{"formula": "tetragonal ordered Sn₀.₂Si₀.₈C", "sg": "I4̄, #82", "xc": "r2SCAN meta-GGA", "transverse speed of sound in a polycrystal [km/s]": 6.361, "elastic Debye temperature [K]": 929.7}
{"formula": "tetragonal intermetallic SrCo₂Pb₂", "sg": "I4/mmm, #139", "xc": "r2SCAN meta-GGA", "volume [Å³/atom]": 22.4}